Simulation summary

compound  symmetry  case  functional  remark  result
MnCo2Al4  P4/mmm  -  PBEsol  not the ground state  mass density 5.149 g/cm3; average distance from each atom to its closest neighbor 2.434 angstrom; cell length a 3.985 angstrom; c-axis length 5.700 angstrom; mean separation ⟨d⟩ between aluminum and its 12 closest neighbors 2.646 angstrom
Ba2ZrNbO6  Pmma  superlattice period 2 + 2  r2SCAN  -  mass density 6.431 g/cm3; average distance from each atom to its closest neighbor 2.231 angstrom; cell length a 5.870 angstrom; b-axis length 4.157 angstrom; c-axis length 11.74 angstrom; mean separation ⟨d⟩ between zirconium and its 6 closest neighbors 2.098 angstrom
ScCu2Ag2Sn  Imm2  superlattice period 1 + 1  r2SCAN  -  mass density 8.198 g/cm3; average distance from each atom to its closest neighbor 2.675 angstrom; cell length a 5.188 angstrom; b-axis length 5.583 angstrom; c-axis length 7.084 angstrom; mean separation ⟨d⟩ between copper and its 6 closest neighbors 2.599 angstrom
Sr2La2CoRh  C2/m  2 + 2 superlattice  r2SCAN  -  mass density 5.223 g/cm3; average distance from each atom to its closest neighbor 2.992 angstrom; cell length a 24.21 angstrom; b-axis length 3.987 angstrom; c-axis length 8.101 angstrom; angle between the a and c axes of the conventional cell 90.48 degrees
Zr2HfGeO8  I-4  superlattice period 1 + 1  r2SCAN  -  mass density 7.120 g/cm3; average distance from each atom to its closest neighbor 1.937 angstrom; cell length a 5.001 angstrom; c-axis length 10.47 angstrom; mean separation ⟨d⟩ between germanium and its 4 closest neighbors 1.779 angstrom
Hf2RuRh  P4/mmm  superlattice period 3 + 3  PBEsol  -  mass density 13.90 g/cm3; average distance from each atom to its closest neighbor 2.786 angstrom; cell length a 3.198 angstrom; c-axis length 19.65 angstrom; mean separation ⟨d⟩ between rhodium and its 8 closest neighbors 2.805 angstrom; mean separation ⟨d⟩ between ruthenium and its 8 closest neighbors 2.780 angstrom
IrRuO4  P2_1  superlattice period 2 + 2  r2SCAN  -  mass density 10.26 g/cm3; average distance from each atom to its closest neighbor 1.986 angstrom; cell length a 6.889 angstrom; b-axis length 4.872 angstrom; c-axis length 6.895 angstrom; angle between the a and c axes of the conventional cell 90.02 degrees
Sr3Ca3SeTeS4  P1  superlattice period 1 + 1  HSE06  -  mass density 3.624 g/cm3; average distance from each atom to its closest neighbor 2.901 angstrom; cell length a 7.374 angstrom; b-axis length 7.390 angstrom; c-axis length 7.392 angstrom; mean separation ⟨d⟩ between calcium and its 6 closest neighbors 2.969 angstrom